Relaxed structures from a DFT study of interstitial Li at the P core of the 90° Shockley partial in InP (F-43m)

They can include metastable forms and reference structures, such as a clean host or a free molecule. Learned potentials proposed many of the starting structures, and made any amorphous part.

The host after the guest has left (288 In and 288 P atoms, net moment 2 μB), relaxed in r2SCAN:
576
Lattice="20.4103 -20.5032 0.021 22.9027 20.5032 -0.0398 0 0 16.707" pbc="T T T"
In 23.62 -16.665 0.013
P 16.284 -14.099 0.023
In 18.696 -13.248 0.018
P 11.427 -10.671 0.029
P 18.669 -10.686 0.011
In 13.846 -9.802 0.008
In 21.08 -9.832 0.006
P 21.118 -7.275 0.004
In 30.632 -6.482 0.007
In 8.944 -6.408 0.02
In 16.327 -6.4 0.001
In 23.528 -6.411 -0.002
P 8.853 -3.843 0.019
In 3.959 -3.004 0.009
In 18.917 -2.988 -0.002
P 3.583 -0.453 0.034
P 19.316 -0.45 -0.002
P 39.668 -0.436 -0.012
In 8.177 0.434 0.046
P 22.082 2.973 -0.013
P 36.873 2.95 0.015
P 15.012 3.108 -0.01
In 24.524 3.829 -0.017
In 39.281 3.837 -0.004
In 17.393 3.914 -0.005
P 24.607 6.392 -0.011
P 31.928 6.367 0.029
P 17.442 6.455 0.001
In 27.039 7.215 -0.007
In 34.342 7.247 0.009
In 19.839 7.291 -0.01
P 19.836 9.84 -0.003
P 27.057 9.787 -0.009
In 29.471 10.648 0.006
In 15.035 10.677 0.023
In 22.237 10.688 -0.013
P 22.177 13.245 -0.014
P 29.435 13.219 -0.013
In 17.355 14.1 0.012
In 24.581 14.088 -0.02
P 24.455 16.648 -0.031
In 19.596 17.52 -0.009
P 37.635 -3.857 0.05
In 32.942 -2.978 0.13
In 37.202 0.376 0.097
In 31.954 3.79 0.088
P 14.978 13.22 0.07
P 32.71 -0.445 0.197
In 14.548 0.601 0.2
In 12.048 0.635 1.434
P 12.737 -3.723 1.95
In 25.409 0.365 1.906
In 12.662 -6.316 2.043
P 25.742 2.934 2.044
P 11.441 3.065 2.01
In 28.23 3.708 2.021
In 6.759 3.898 2.037
In 13.805 3.974 2.044
In 9.07 7.307 2.035
P 22.887 20.052 2.044
P 17.636 -17.516 2.11
In 20.035 -16.659 2.105
P 19.919 -14.104 2.101
P 27.096 -14.066 2.076
In 15.035 -13.275 2.115
In 22.317 -13.247 2.094
P 15.037 -10.69 2.102
P 22.278 -10.695 2.091
P 29.453 -10.665 2.073
In 31.865 -9.865 2.08
In 10.212 -9.795 2.12
In 17.46 -9.83 2.101
In 24.674 -9.831 2.089
P 17.506 -7.261 2.103
P 24.695 -7.285 2.087
P 31.839 -7.337 2.073
P 10.226 -7.201 2.106
In 19.933 -6.409 2.094
In 27.09 -6.425 2.081
P 20.074 -3.85 2.099
P 27.152 -3.887 2.06
P 5.215 -3.843 2.108
In 7.635 -2.97 2.139
In 22.505 -2.974 2.073
In 29.537 -3.034 2.079
In 15.269 -2.946 2.066
In 36.474 -2.882 2.131
P 29.949 -0.524 2.13
P 15.847 -0.447 2.143
P 22.919 -0.441 2.061
P 35.884 -0.424 2.108
In 4.765 0.427 2.125
In 18.239 0.43 2.118
In 40.874 0.431 2.054
P 4.406 2.971 2.08
P 18.504 2.983 2.083
In 35.584 3.694 2.129
In 20.912 3.847 2.074
P 28.266 6.309 2.056
P 35.526 6.307 2.09
P 21.004 6.406 2.078
P 13.849 6.498 2.078
In 30.687 7.197 2.119
In 16.255 7.295 2.086
In 23.413 7.261 2.073
P 16.241 9.836 2.099
P 23.434 9.824 2.076
P 30.705 9.79 2.093
In 18.634 10.688 2.083
In 25.847 10.668 2.073
P 18.572 13.236 2.084
P 25.805 13.235 2.071
In 20.961 14.094 2.074
In 28.217 14.093 2.076
P 20.831 16.645 2.062
In 23.217 17.501 2.056
In 34.185 -6.379 2.161
P 34.108 -3.827 2.236
P 7.229 -0.417 2.228
P 33.089 2.853 2.235
In 32.429 0.341 2.602
P 12.183 -0.406 3.853
In 37.285 0.404 4.014
P 30.621 -4.075 4.129
In 11.596 -2.912 4.098
P 26.362 -0.443 4.143
In 28.744 0.423 4.084
P 14.915 2.984 4.12
In 24.532 3.824 4.12
In 10.31 3.977 4.103
P 24.621 6.394 4.15
P 10.27 6.502 4.122
In 27.05 7.231 4.13
P 24.437 16.633 4.148
P 21.239 -17.526 4.195
In 23.626 -16.658 4.188
P 16.299 -14.094 4.196
P 23.512 -14.109 4.184
In 18.71 -13.243 4.189
In 25.9 -13.246 4.175
P 11.419 -10.695 4.202
P 18.679 -10.684 4.185
P 25.854 -10.703 4.175
In 28.247 -9.862 4.165
In 13.829 -9.784 4.18
In 21.089 -9.83 4.181
P 21.126 -7.274 4.179
P 28.236 -7.332 4.166
P 13.852 -7.193 4.16
In 30.648 -6.584 4.17
In 16.303 -6.377 4.188
In 23.532 -6.404 4.172
In 9.016 -6.29 4.195
P 23.657 -3.853 4.169
P 37.684 -3.869 4.168
P 16.413 -3.81 4.197
P 9.046 -3.675 4.195
In 3.933 -3.015 4.187
In 18.884 -2.971 4.18
In 26.069 -2.991 4.156
P 3.559 -0.466 4.174
P 19.321 -0.437 4.238
P 39.736 -0.431 4.153
In 1.145 0.426 4.166
In 14.642 0.426 4.202
In 21.765 0.43 4.162
P 29.37 2.926 4.19
P 22.093 2.98 4.156
P 36.914 2.962 4.195
P 7.924 3.121 4.153
In 17.32 3.843 4.16
In 39.314 3.847 4.161
P 31.888 6.321 4.233
P 17.407 6.4 4.17
In 34.315 7.215 4.171
In 12.67 7.319 4.165
In 19.809 7.256 4.163
P 12.645 9.848 4.164
P 19.822 9.812 4.165
P 27.079 9.812 4.152
In 15.042 10.684 4.178
In 22.222 10.67 4.163
In 29.495 10.697 4.167
P 14.995 13.225 4.192
P 22.167 13.228 4.161
P 29.496 13.285 4.158
In 17.377 14.092 4.17
In 24.569 14.075 4.157
In 19.636 17.523 4.152
In 8.272 0.613 4.326
In 31.883 3.727 4.302
In 32.913 -3.111 4.39
P 32.275 -0.645 5.115
In 10.964 0.63 5.801
P 30.187 -0.641 5.93
In 29.591 -3.131 6.209
P 36.227 -0.468 6.162
In 40.909 0.442 6.227
In 25.29 0.455 6.246
P 25.681 2.996 6.247
P 11.437 3.086 6.195
In 20.9 3.84 6.237
In 13.857 3.886 6.232
In 28.128 3.852 6.224
P 13.841 6.431 6.237
P 21 6.401 6.25
In 9.072 7.3 6.221
In 23.413 7.252 6.237
P 23.431 9.815 6.248
In 25.846 10.655 6.24
P 18.58 13.215 6.247
P 25.799 13.222 6.242
In 28.21 14.079 6.24
P 20.841 16.64 6.24
In 23.227 17.503 6.242
P 22.925 20.06 6.237
P 17.635 -17.513 6.296
In 20.039 -16.657 6.288
P 19.918 -14.1 6.282
P 27.096 -14.065 6.273
In 15.076 -13.23 6.279
In 22.319 -13.245 6.276
P 15.051 -10.658 6.267
P 22.281 -10.691 6.272
P 29.454 -10.668 6.255
In 31.859 -9.858 6.279
In 10.212 -9.794 6.285
In 17.475 -9.82 6.271
In 24.679 -9.826 6.262
P 17.517 -7.259 6.264
P 24.703 -7.277 6.261
P 31.848 -7.328 6.278
P 10.223 -7.201 6.283
In 34.238 -6.497 6.328
In 19.941 -6.407 6.265
In 27.106 -6.442 6.257
In 12.659 -6.321 6.267
P 5.203 -3.862 6.267
P 20.077 -3.851 6.261
P 27.187 -3.895 6.25
P 12.724 -3.725 6.266
In 7.62 -2.982 6.263
In 22.504 -2.981 6.255
In 36.523 -3.016 6.26
In 15.232 -2.921 6.302
P 7.066 -0.459 6.301
P 22.882 -0.439 6.27
In 4.665 0.432 6.267
In 18.086 0.439 6.302
P 4.402 2.981 6.257
P 18.481 2.981 6.252
In 35.677 3.832 6.284
In 6.763 3.898 6.271
P 28.229 6.411 6.251
P 35.566 6.397 6.266
In 30.666 7.242 6.287
In 16.239 7.278 6.255
P 16.233 9.825 6.261
P 30.697 9.822 6.264
In 18.633 10.667 6.254
In 20.967 14.085 6.251
P 34.196 -3.96 6.398
P 15.607 -0.376 6.409
P 33.254 2.925 6.404
In 33.912 0.444 6.762
P 10.535 -0.473 8.07
In 29.088 0.433 8.117
P 26.593 -0.429 8.243
In 37.382 0.389 8.233
In 28.279 -9.81 8.342
P 28.301 -7.263 8.345
P 13.88 -7.232 8.337
In 23.54 -6.398 8.349
P 30.786 -3.873 8.332
P 37.694 -3.919 8.347
P 23.677 -3.84 8.342
In 11.271 -2.955 8.268
In 26.088 -2.958 8.323
P 39.782 -0.455 8.327
In 21.716 0.443 8.34
P 7.946 2.99 8.332
P 22.058 2.989 8.342
P 29.39 2.972 8.282
P 15.014 3.108 8.342
In 39.308 3.848 8.348
In 10.29 3.941 8.299
In 17.394 3.919 8.346
In 24.487 3.856 8.333
P 24.593 6.413 8.343
P 10.261 6.469 8.304
P 17.441 6.461 8.346
In 12.668 7.271 8.325
In 19.841 7.29 8.343
In 27.017 7.252 8.345
P 12.653 9.801 8.327
P 19.835 9.84 8.349
P 27.047 9.815 8.345
In 22.239 10.681 8.343
P 22.178 13.239 8.343
P 29.432 13.229 8.34
In 17.392 14.041 8.342
In 24.584 14.08 8.338
P 24.46 16.641 8.331
In 19.643 17.49 8.335
P 21.248 -17.527 8.376
In 23.632 -16.656 8.371
P 16.288 -14.093 8.375
P 23.525 -14.101 8.362
In 18.704 -13.241 8.37
In 25.904 -13.202 8.352
P 11.415 -10.681 8.38
P 18.675 -10.679 8.364
P 25.878 -10.658 8.351
In 13.836 -9.81 8.36
In 21.088 -9.823 8.359
P 21.129 -7.264 8.357
In 8.943 -6.403 8.373
In 16.322 -6.402 8.356
In 30.705 -6.431 8.356
P 8.851 -3.839 8.373
P 16.459 -3.843 8.35
In 3.964 -3.008 8.368
In 18.908 -2.986 8.354
P 3.605 -0.455 8.401
P 19.297 -0.446 8.357
In 1.17 0.425 8.379
In 8.175 0.433 8.401
P 36.903 2.931 8.368
In 31.877 3.768 8.415
P 31.884 6.352 8.373
In 34.31 7.233 8.35
In 15.049 10.642 8.363
In 29.467 10.661 8.354
P 15.007 13.181 8.4
In 33.196 -3.089 8.562
In 14.548 0.602 8.555
P 33.962 -0.628 9.191
In 12.049 0.634 9.788
P 35.994 -0.623 10.145
P 12.736 -3.721 10.303
P 29.989 -0.501 10.264
In 25.365 0.436 10.347
P 27.093 -14.068 10.431
In 22.322 -13.24 10.447
P 22.286 -10.686 10.443
P 29.447 -10.674 10.429
In 31.86 -9.896 10.43
In 24.683 -9.819 10.44
P 31.841 -7.369 10.426
P 24.712 -7.269 10.435
In 19.934 -6.407 10.446
In 27.113 -6.417 10.427
In 12.662 -6.313 10.396
P 27.209 -3.865 10.407
P 20.077 -3.846 10.449
In 22.508 -2.971 10.428
In 29.611 -3.045 10.405
In 15.267 -2.944 10.422
P 22.911 -0.43 10.408
In 40.878 0.441 10.431
P 4.408 2.97 10.439
P 18.501 2.99 10.441
P 25.704 2.984 10.407
P 11.442 3.063 10.363
In 35.549 3.701 10.434
In 28.164 3.81 10.4
In 6.76 3.896 10.392
In 20.908 3.856 10.445
In 13.807 3.971 10.398
P 35.511 6.306 10.429
P 21.001 6.414 10.44
P 28.242 6.38 10.423
P 13.851 6.493 10.432
In 9.067 7.299 10.388
In 16.259 7.287 10.441
In 23.412 7.263 10.444
P 23.431 9.825 10.44
P 30.7 9.81 10.442
In 18.637 10.677 10.444
In 25.845 10.668 10.443
P 25.803 13.234 10.435
In 20.966 14.083 10.436
In 28.216 14.092 10.435
P 20.834 16.638 10.432
In 23.222 17.497 10.419
P 22.885 20.05 10.412
P 17.648 -17.513 10.465
In 20.049 -16.652 10.463
P 19.922 -14.099 10.454
In 15.029 -13.278 10.462
P 15.033 -10.693 10.454
In 10.211 -9.789 10.471
In 17.459 -9.831 10.454
P 17.506 -7.262 10.456
P 10.226 -7.197 10.458
In 34.227 -6.555 10.538
P 5.215 -3.844 10.469
In 36.519 -3.134 10.454
In 7.635 -2.971 10.496
P 15.845 -0.444 10.501
In 4.772 0.427 10.494
In 18.236 0.437 10.483
P 33.032 2.88 10.546
In 30.675 7.226 10.464
P 16.243 9.827 10.457
P 18.575 13.227 10.45
P 7.234 -0.418 10.588
P 34.176 -4.029 10.674
In 32.306 0.408 10.829
P 12.182 -0.405 12.208
In 28.793 0.424 12.313
P 39.589 -0.44 12.443
In 37.104 0.416 12.424
In 23.626 -16.658 12.545
P 16.283 -14.109 12.543
P 23.509 -14.11 12.538
In 18.699 -13.253 12.54
In 25.897 -13.247 12.529
P 18.675 -10.692 12.536
P 25.85 -10.704 12.527
In 28.242 -9.863 12.519
In 13.83 -9.782 12.533
In 21.086 -9.834 12.532
P 21.128 -7.276 12.528
P 28.231 -7.332 12.519
P 13.854 -7.191 12.511
In 30.646 -6.6 12.515
In 16.305 -6.376 12.542
In 23.534 -6.402 12.521
P 30.626 -4.089 12.472
P 16.416 -3.809 12.549
P 23.664 -3.849 12.512
In 3.93 -3.016 12.548
In 18.888 -2.969 12.534
In 26.077 -2.985 12.497
In 11.596 -2.912 12.453
P 3.547 -0.467 12.535
P 26.409 -0.437 12.491
In 1.128 0.423 12.539
In 21.783 0.43 12.54
P 29.368 2.931 12.496
P 14.915 2.986 12.477
P 22.095 2.98 12.522
P 36.866 2.966 12.507
P 7.925 3.117 12.507
In 17.32 3.845 12.522
In 24.535 3.82 12.53
In 39.298 3.83 12.5
In 10.311 3.972 12.457
P 17.405 6.402 12.533
P 24.622 6.39 12.522
P 10.268 6.497 12.475
In 27.051 7.229 12.534
In 34.314 7.221 12.522
In 12.669 7.309 12.52
In 19.807 7.261 12.53
P 12.643 9.837 12.52
P 19.817 9.818 12.535
P 27.08 9.809 12.523
In 22.22 10.671 12.528
In 29.496 10.695 12.53
P 22.163 13.23 12.529
P 29.498 13.283 12.515
In 17.378 14.067 12.545
In 24.566 14.075 12.521
P 24.432 16.634 12.515
In 19.62 17.519 12.511
P 21.239 -17.528 12.554
P 11.42 -10.69 12.551
In 9.017 -6.292 12.551
P 37.674 -3.884 12.582
P 9.047 -3.677 12.551
P 19.334 -0.435 12.592
In 14.641 0.427 12.559
In 31.86 3.777 12.629
P 31.879 6.355 12.57
In 15.051 10.639 12.556
P 15.009 13.171 12.606
In 32.932 -3.155 12.725
In 8.277 0.611 12.684
P 32.273 -0.67 13.196
P 30.233 -0.691 14.094
In 10.966 0.629 14.158
In 29.542 -3.157 14.544
P 17.605 -17.52 14.641
In 20.017 -16.67 14.637
P 19.904 -14.112 14.634
P 27.092 -14.069 14.626
In 22.306 -13.255 14.628
In 15.082 -13.226 14.635
P 15.054 -10.655 14.618
P 22.27 -10.7 14.624
P 29.446 -10.675 14.608
In 31.851 -9.862 14.63
In 10.215 -9.799 14.641
In 17.478 -9.82 14.624
In 24.668 -9.835 14.613
P 17.52 -7.259 14.616
P 24.687 -7.287 14.611
P 31.822 -7.334 14.636
P 10.225 -7.205 14.637
In 19.945 -6.408 14.617
In 27.085 -6.436 14.606
In 12.661 -6.321 14.62
P 5.205 -3.865 14.622
P 20.084 -3.853 14.609
P 27.136 -3.894 14.605
P 12.727 -3.725 14.619
In 7.621 -2.984 14.618
In 22.512 -2.98 14.612
P 36.157 -0.464 14.592
P 22.937 -0.449 14.617
In 4.665 0.431 14.62
In 40.774 0.424 14.573
P 25.723 2.945 14.616
P 4.402 2.979 14.611
P 18.483 2.979 14.609
P 11.437 3.086 14.551
In 28.189 3.749 14.619
In 20.904 3.834 14.606
In 35.662 3.847 14.634
In 6.762 3.896 14.624
In 13.855 3.887 14.589
P 28.255 6.338 14.622
P 13.839 6.432 14.596
P 21.001 6.397 14.61
P 35.573 6.411 14.611
In 23.414 7.248 14.605
In 9.069 7.295 14.573
In 16.238 7.273 14.623
P 16.234 9.818 14.647
P 23.433 9.812 14.609
P 30.7 9.811 14.622
In 18.626 10.681 14.623
In 25.848 10.653 14.608
P 18.565 13.233 14.638
P 25.801 13.219 14.602
In 20.953 14.1 14.613
In 28.212 14.075 14.598
P 20.815 16.658 14.608
In 23.204 17.514 14.598
P 22.833 20.064 14.574
In 34.206 -6.485 14.701
In 36.454 -3.017 14.658
In 15.236 -2.921 14.656
P 7.065 -0.461 14.655
In 18.093 0.436 14.659
In 25.4 0.376 14.708
P 33.242 2.984 14.688
In 30.673 7.228 14.657
P 34.126 -3.95 14.79
P 15.611 -0.376 14.763
In 33.818 0.485 14.888
P 10.535 -0.476 16.425
In 30.197 0.355 16.474
In 11.273 -2.958 16.622
P 26.765 -0.481 16.642
P 29.548 2.871 16.638
P 21.234 -17.532 16.721
P 23.513 -14.112 16.714
In 25.891 -13.219 16.705
P 25.856 -10.68 16.704
In 28.253 -9.838 16.695
P 28.24 -7.304 16.698
P 13.885 -7.226 16.69
P 30.623 -3.954 16.691
P 23.658 -3.864 16.698
P 16.465 -3.842 16.702
In 26.039 -2.899 16.688
In 1.136 0.418 16.703
In 21.747 0.422 16.684
P 7.947 2.991 16.685
In 10.291 3.944 16.653
P 10.26 6.473 16.658
In 12.666 7.282 16.681
P 12.647 9.813 16.684
